At the r2SCAN level, scandium rhodium zinc germanide (Sc3RhZn3Ge2) (P-62m) shows a wavelength of the reflectance dip of 550 nm and a dip reflectance of 41 %.
At the r2SCAN level, BaIrN (P42/mmc) shows a wavelength of the reflectance dip of 480 nm and a dip reflectance of 36 %.
At the r2SCAN level, intermetallic BaAuIn2Sn (Imm2) shows a wavelength of the reflectance dip of 520 nm and a dip reflectance of 53 %.
According to r2SCAN, strontium niobium germanide (SrNbGe3) (P63/mmc) has a wavelength of the reflectance dip of 530 nm and a dip reflectance of 47 %.
According to r2SCAN, intermetallic ZrRuSn (P4/nmm) has a wavelength of the reflectance dip of 450 nm and a dip reflectance of 46 %.
According to r2SCAN, Sc3Zr2Bi3 (P63/mcm) has a wavelength of the reflectance dip of 410 nm and a dip reflectance of 38 %.
According to r2SCAN, nickel trialuminide (Cmcm) has a wavelength of the reflectance dip of 510 nm and a dip reflectance of 58 %.
At the r2SCAN+U level, cesium vanadium tungsten oxide (CsV2WO8) (P-3m1) shows a wavelength of the reflectance dip of 600 nm and a dip reflectance of 5 %.
At the r2SCAN level, protactinium technetium hydride (PaTcH5) (Immm) shows a wavelength of the reflectance dip of 510 nm and a dip reflectance of 43 %.
According to r2SCAN+rVV10, bismuth indium telluride (Bi2InTe4) (R-3m) has a wavelength of the reflectance dip of 600 nm and a dip reflectance of 51 %.
According to r2SCAN, nickel indium boride (Ni21InB20) (Pm-3m) has a wavelength of the reflectance dip of 520 nm and a dip reflectance of 40 %.
At the r2SCAN level, scandium rhodium germanide (Sc6Rh5Ge) (Immm) shows a wavelength of the reflectance dip of 480 nm and a dip reflectance of 29 %.
According to r2SCAN, intermetallic TiPt3Ga (C2/c) has a wavelength of the reflectance dip of 420 nm and a dip reflectance of 52 %.
At the r2SCAN level, intermetallic ScZn5 (P6/mmm) shows a wavelength of the reflectance dip of 440 nm and a dip reflectance of 49 %.
According to r2SCAN, Ti2PSe (R3m) has a wavelength of the reflectance dip of 460 nm and a dip reflectance of 35 %.
At the r2SCAN level, intermetallic CaSc4Rh5 (P4/mmm) shows a wavelength of the reflectance dip of 430 nm and a dip reflectance of 26 %.
At the r2SCAN level, Y5Sn2Si2 (Cmce) shows a wavelength of the reflectance dip of 450 nm and a dip reflectance of 38 %.
At the r2SCAN level, calcium platinum arsenide (Ca2Pt2As) (Immm) shows a wavelength of the reflectance dip of 450 nm and a dip reflectance of 36 %.
According to r2SCAN, TaPdPt3 (C2/c) has a wavelength of the reflectance dip of 560 nm and a dip reflectance of 53 %.
At the r2SCAN level, praseodymium ruthenium germanide (PrRuGe) (P4/nmm) shows a wavelength of the reflectance dip of 420 nm and a dip reflectance of 41 %.
At the r2SCAN level, intermetallic SrAu4ZnIn (I-4m2) shows a wavelength of the reflectance dip of 740 nm and a dip reflectance of 65 %.
According to r2SCAN, intermetallic SrPt2Al3 (C2/m) has a wavelength of the reflectance dip of 400 nm and a dip reflectance of 33 %.
At the r2SCAN level, intermetallic HfCuSn (P63mc) shows a wavelength of the reflectance dip of 390 nm and a dip reflectance of 43 %.
According to r2SCAN, intermetallic Zr2Pd3 (I4/mmm) has a wavelength of the reflectance dip of 540 nm and a dip reflectance of 34 %.